First-principles data

Compound & Method & Remark & Result \\
\hline
a single Al adatom on Pt(111) under 3% of biaxial compression & PBEsol & not checked against measurements; probably depends on the cell's size & hopping diffusion barrier in the easiest direction 0.199 eV \\
adsorbed Ta monomer on compressively strained Mo(110) (3%, biaxial) & r²SCAN+rVV10 & not checked against measurements & hopping diffusion barrier in the easiest direction 0.507 eV \\
a single Ni adatom on Ta(100) & RPBE & the same calculation in r2SCAN+rVV10 missed its lab check on barriers & hopping diffusion barrier in the easiest direction 1.113 eV; barrier for exchange with a surface atom 1.788 eV \\
Fe_1 on monolayer MoSe$_2$ & rev-vdW-DF2 & the same calculation in r2SCAN+rVV10 missed its lab check on barriers; the program warned about an electronic state; assumes that the spin changes freely along the path & hopping diffusion barrier in the easiest direction 0.877 eV \\
one Mg atom on the otherwise adsorbate-free, distorted (100) surface of cubic TaN & rev-vdW-DF2 & the same calculation in r2SCAN+rVV10 missed its lab check on barriers; a soft, vacancy-free slab, unlike the real crystal & hopping diffusion barrier in the easiest direction 0.262 eV; hopping diffusion barrier in the second easiest direction 0.328 eV \\
single tin adatom on a bare AlN(10$\bar{1}$0) surface & rev-vdW-DF2 & the same calculation in r2SCAN+rVV10 missed its lab check on barriers; assumes that the spin changes freely along the path & hopping diffusion barrier in the easiest direction 0.245 eV; hopping diffusion barrier in the second easiest direction 1.422 eV \\
individual Mg atom on the (10$\bar{1}$0) surface of Ru & r²SCAN+rVV10 & this method missed its lab check on barriers; the slab's magnetism may be an artefact & hopping diffusion barrier in the easiest direction 0.144 eV; hopping diffusion barrier in the second easiest direction 0.818 eV \\
W self-adatom on W(110) with 25 at.% Zr in the outermost layer & PBEsol & not checked against measurements; the added element's arrangement is assumed & hopping diffusion barrier in the easiest direction 2.451 eV \\
adsorbed W monomer on compressively strained Ir(111) (1.5%, biaxial) & PBEsol & not checked against measurements & hopping diffusion barrier in the easiest direction 0.646 eV \\
isolated germanium adatom supported on monolayer hexagonal BN & PBEsol & the same calculation in r2SCAN+rVV10 missed its lab check on barriers; the search for paths was incomplete; a saddle lies slightly off the traced path & hopping diffusion barrier in the easiest direction 0.432 eV \\
isolated Ti adatom on Ti(0001) biaxially compressed by 3% & r²SCAN+rVV10 & not checked against measurements; the clean slab's structure differs between functionals & hopping diffusion barrier in the easiest direction 0.233 eV \\
individual Bi atom on the (110) surface of Rh & RPBE & the same calculation in r2SCAN+rVV10 missed its lab check on barriers & hopping diffusion barrier in the easiest direction 0.470 eV; hopping diffusion barrier in the second easiest direction 1.152 eV; barrier for exchange with a surface atom 1.022 eV \\